When RbSnP [P3m1] is calculated with PET-OMat-S (machine-learned potential), the bulk modulus is 26 GPa. When Pd6Cu2AuZn3 [Cmmm] is calculated with PBEsol (remark: doubtful), the energy of mixing from Pd2AuZn and Pd2CuZn in the P4/mmm structure is 18.61 meV/atom. We ran PET-OMAD-S (machine-learned potential) on Ru₄Al₃Sn [Im3̄m] and found that its shear modulus (Hill average) is 102.2 GPa, its Young's modulus (Hill average) is 262.7 GPa, its highest zone-centre vibration of the computed cell is 321.6 cm⁻¹, its energy of mixing from RuAl and RuSn in the Pm-3m structure is 3.398 meV/atom, its Poisson's ratio (Hill average) is 0.285 and its longitudinal speed of sound in a polycrystal is 6.158 km/s. When ordered Mg₀.₇₅Zn₀.₂₅O [C2/m] ((010) in-plane biaxial strain of -1.6%) is calculated with SCAN0, the theoretical band gap is 6.52 eV. We ran PET-OMAD-S (machine-learned potential) on CaMgSbH [P4/nmm] and found that its bulk modulus is 39 GPa. We ran PBEsol on In₂B₅N₄As₃ [Cm] and found that its theoretical band gap is 0.00 eV. We ran PBEsol on Ba₅Mg [P4/mmm] and found that its bulk modulus is 10 GPa. When Pt [Fm3̄m] (ε = +3% along [001], all other strain components zero) is calculated with r²SCAN, the resistivity times mean free path, ρλ (in the basal plane) is 3.700 10⁻¹⁶ Ω m², the resistivity times mean free path, ρλ (along c) is 3.756 10⁻¹⁶ Ω m², the energy relative to the unstrained cell is 13.68 meV/atom and the uniaxial stress, positive in tension is 9.156 GPa.